DFT results

With QSGW, we obtain for Al1 P1 Si1 in #156 a calculated band gap Eg of 1.8 eV.